Simulation summary

Task: estimate the DFT (LDA) result for a neutral nitrogen vacancy defect (VN) (site 3 of 3) in HfTi7N4 (space group Imm2) (36-atom supercell, elemental reference states) (remark: doubtful: it includes the strain energy of another functional's geometry).
Answer: formation enthalpy 5.67 eV

Q: What does DFT-r2SCAN give for a neutral Ag-on-Au antisite (next to 4 Ag and 8 Au) in Au2Ag (space group I41/amd) (24-atom cell, Au-rich)?
A: The formation enthalpy is 0.11 eV.